First-principles data

Crystal	Symmetry	Functional	Result
GaZn₃Au₄	I4/mmm	DFT-r2SCAN	mean atoms-in-molecules (AIM) basin volume for Au 20.1 Å³; mean atoms-in-molecules (AIM) basin volume for Zn 11.4 Å³; mean atoms-in-molecules (AIM) basin volume for Ga 12.7 Å³
Pu₂YK₃Se₆	C2/m	r2SCAN+rVV10	magnitude of ms(Pu) with SOC 4.64 μB